[r2SCAN] CaPtSn in P6̄2m, No. 189: E_form = -1.0 eV/atom
[PBEsol] Mg₂Hg₄S₂Te₃Se in P1, No. 1: E_form = -0.4 eV/atom
[LAK] Ba4Sr3MgSi4 in Pm (remark: doubtful: it includes the strain energy of another functional's geometry): E_form = -0.4 eV/atom
[HSE06] BiSbIn₂O₆ in R3, No. 146: E_form = -1.4 eV/atom